| compound | symmetry | case | theory | remark | result |
|---|---|---|---|---|---|
| B2 NiMn | Pm-3m | (110) surface, 8.1 Å film | GGA-PBE | - | net spin moment 2.15 μ_B/atom |
| Ni2CoSi6 | P-3m1 | point defect Mn_Co, 1/4 substitution | PET-OMat-S (machine-learned potential) | - | substitution energy E_sub 1.00 eV |
| TlIn | R-3m | (10-10) surface, 4.0 Å film | GGA-PBE | doubtful | near-Fermi-level density of states (DOS, window half-width ≈ 0.2 eV) 0.610 states/eV per atom |
| barium disilicide | P6/mmm | (11-20) facet, 8.2 Å thick film | GGA-PBEsol | - | workfunction 3.22 eV |